* PH_ads → H_ads + P_ads on Mo₅Si₃(110), Si-terminated: rev-vdW-DF2 (remark: the barrier may be too low, as DFT didn't follow the whole path) length of the breaking P-H bond in the transition state 1.96 angstrom, ν_imag of the transition state (magnitude, slab frozen) 363 cm-1, q_Bader(ads) at the TS -0.89 e, ZPVE correction to the forward barrier height -0.08 eV